Calculated properties

the RPA on parting layers (on PBEsol's orbitals, with r²SCAN+rVV10's spacing and relaxation) run on rhombohedral CdS₂O₆F₂ (R3̄) finished: exfoliation energy in the random phase approximation = 6.9 meV/Å²
the RPA on parting layers (on PBEsol's orbitals, with r²SCAN+rVV10's spacing and relaxation) run on monoclinic BiICl₂ (C2/m) finished: exfoliation energy in the random phase approximation = 10.2 meV/Å²
the RPA on parting layers (on PBEsol's orbitals, with r²SCAN+rVV10's spacing and relaxation) run on Pb2HgO2I2 (C2/m) finished: exfoliation energy in the random phase approximation = 22.5 meV/Å²
the RPA on parting layers (on PBEsol's orbitals, with r²SCAN+rVV10's spacing and relaxation) run on trigonal Tl₂SnAs₂O₆ (P3̄m1) finished: exfoliation energy in the random phase approximation = 20.6 meV/Å²